First-principles data

InAl7N8 [Cm], K on In's site, an ordered alloy; HSE06 hybrid DFT; shortest K–N separation, defect charge 0: 2.28 Å; displacement of K from the lattice site in charge state 0: 0.21 Å